Q: What does PBEsol+U give for a substitutional Gd impurity at the Sr site (Gd_Sr) in cubic perovskite SrSiO3 (1-in-8 replacement) (remark: doubtful)?
A: The total spin moment per cell is 6.654 Bohr magnetons and the maximum site-projected spin moment is 6.849 Bohr magnetons.

Q: What does PET-OMat-S+D3(BJ) (machine-learned potential) give for a neutral Sn-on-Pt antisite (Sn_Pt) in Pt2Sn3S10 (P-3m1) (relative to the pure elements, supercell of 45 atoms)?
A: The defect formation energy is -0.26 eV.

Q: What does rev-vdW-DF2 give for a two-dimensional (2D) nanosheet of 1T-PtSe2 (P-3m1) (4-layer) (remark: doubtful)?
A: The z_max − z_min of the atomic positions is 17.77 Å and the mean spacing of neighbouring layers is 5.051 Å.

Task: estimate the HISS result for a (1 0 0) slab of CaRbF3 (P4/mbm) (12.5 Å thin film).
Answer: valence band maximum below the vacuum level 9.59 eV

Task: estimate the HSE06 result for a (1 1 0) slab of InAu3Sb2 (I4/mmm) (8.4 Å thin film) (remark: doubtful: it includes the strain energy of another functional's geometry).
Answer: specific surface energy 0.34 J/m2

Q: What does PBEsol give for a (10-10) slab of Mn3Hf2Ge (P63/mmc) (4.3 Å thin film)?
A: The magnetic moment per atom is 0.70 μ_B/atom.

Task: estimate the PET-OMAD-S (machine-learned potential) result for PdZrGe (P21/m).
Answer: E_f -0.98 eV atom⁻¹

Measurements on Te (P3121) find an ionisation energy of 4.9 eV (photoemission threshold).
Q: What does HSE06 give for the (010) surface of Te (P212121) (8.5 Å film)?
A: The valence band maximum below the vacuum level is 4.88 eV.

Q: What does HSE06 give for a (1 0 0) slab of Pd4Nb (I4/m) (9.4 Å thin film)?
A: The computed bandgap energy is 0.00 eV.

Q: What does r²SCAN give for a (10-10) slab of AlYMg (P63/mmc) (4.4 Å thin film)?
A: The average nearest-neighbor distance ⟨dNN⟩ is 2.992 Å, the film thickness (nucleus to nucleus) is 3.347 Å and the shortest interatomic contact is 2.945 Å.

Q: What does PBEsol+DMFT give for Co7V (Fm-3m)?
A: The maximum PM-phase persistent d-shell moment is 0.741 Bohr magnetons and the maximum instantaneous local moment of a d shell is 1.894 Bohr magnetons.

Task: estimate the LDA result for a two-dimensional (2D) nanosheet of Mg2BrI3 (Pm) (3-layer).
Answer: computed Eg^dir 3.389 eV

Task: estimate the PET-OMat-S (machine-learned potential) result for a neutral Hf-on-Co antisite in HfCoPtIn (R3m) (32-atom cell, from the pure elements).
Answer: defect formation energy 1.45 eV

Q: What does PET-OMat-S (machine-learned potential) give for In8Au3Pd2 (Cmmm)?
A: The wavenumber of the lowest-lying optical phonon at the Brillouin zone centre (negative if imaginary) is 22.42 cm^-1.

Q: What does SevenNet-l3i5 (machine-learned potential) give for CrRu3 (P63/mmc)?
A: The bulk modulus B0 is 255 GPa.

Task: estimate the PBEsol result for a neutral La vacancy in LaAuSi (P63mc) (24-atom cell, from the pure elements).
Answer: defect formation energy 4.40 eV

Q: What does PBEsol give for a neutral Rh-on-Mn antisite in a sheet of RhMn3Te8 (36-atom cell)?
A: The z_max − z_min of the atomic positions is 3.425 Å, the average displacement of first-nearest-neighbor atoms away from the defect site is 0.016 Å and the largest displacement magnitude among host-lattice atoms is 0.243 Å.

Task: estimate the r2SCAN-L result for Ta3C2 (R-3m).
Answer: average DOS within approximately ±0.4 eV of the Fermi level 0.332 states/eV per atom

Task: estimate the r²SCAN result for a neutral Al-on-Cu antisite (Al_Cu) (next to 4 Al, 2 Cu and 2 V) in Al2Cu5V (Pmmm) (supercell of 32 atoms).
Answer: average displacement of first-nearest-neighbor atoms away from the defect site 0.073 Å and largest displacement magnitude among host-lattice atoms 0.154 Å

Task: estimate the HSE06 result for Al2In2P3As (R3m).
Answer: computed maximum bandgap in the neighbourhood of the Fermi energy 1.605 eV and computed E_gap (HOMO-LUMO) 1.605 eV

Task: estimate the LDA result for Zn3PtY3Si2 (P-62m).
Answer: average DOS within approximately ±0.2 eV of the Fermi level 0.430 states/eV per atom

Task: estimate the ωB97X result for S substituting for F in KF (Pm-3m) (1 in 16).
Answer: computed E_gap (HOMO-LUMO) 5.565 eV, total spin moment per cell 1 Bohr magnetons and maximum site-projected spin moment 0.532 Bohr magnetons

Task: estimate the HSE06+D3(BJ) result for CdAt2 (R-3m).
Answer: computed maximum bandgap in the neighbourhood of the Fermi energy 2.137 eV and computed E_gap (HOMO-LUMO) 2.137 eV

Task: estimate the r²SCAN result for a (1 0 0) slab of Cu2SiS3 (Imm2) (10.9 Å thin film).
Answer: valence band maximum below the vacuum level 5.43 eV

Q: What does TM give for a (0 0 1) slab of NiTa (P4/nmm) (17.3 Å thin film)?
A: The average DOS within approximately ±0.2 eV of the Fermi level is 0.719 states/eV per atom.

Q: What does AM05 give for a (0 1 0) slab of HgMgS2 (Pna21) (8.1 Å thin film)?
A: The EA is 3.86 eV.

Task: estimate the LDA result for a (0 0 1) slab of Ag5Pd4 (I4/mmm) (6.0 Å thin film) (remark: doubtful: the k-mesh, or the interpolation on it, may be too coarse).
Answer: work function Φ 5.07 eV

Q: What does GFN1-xTB (tight binding) give for Pt3ZrS2Se6 (P3m1)?
A: The average DOS within approximately ±0.4 eV of the Fermi level is 0.493 states/eV per atom.

Q: What does HSE06+D3(BJ) give for a neutral vacancy on the S sublattice (V_S) in Zr2Hf2SSe7 (P3m1) (relative to the pure elements, supercell of 48 atoms) (remark: doubtful: it includes the strain energy of another functional's geometry)?
A: The defect formation energy is 4.73 eV.

Q: What does r²SCAN give for a substitutional N impurity at the B site (N_B) in NiCr2B2 (P4/mbm) (1-in-16 replacement)?
A: The average DOS within approximately ±0.4 eV of the Fermi level is 0.712 states/eV per atom.

Task: estimate the BEEF-vdW result for a (1 1 0) slab of SnFeRuZr (F-43m) (4.4 Å thin film) (remark: doubtful: it includes the strain energy of another functional's geometry).
Answer: specific surface energy 1.68 J/m2

Task: estimate the LDA result for a thin (010)-oriented layer of Rh2Cr (thickness ≈ 14 Å, indexed as {10-10} in the underlying hexagonal cell, Ir substituted for the outermost Rh).
Answer: average DOS within approximately ±0.2 eV of the Fermi level 1.260 states/eV per atom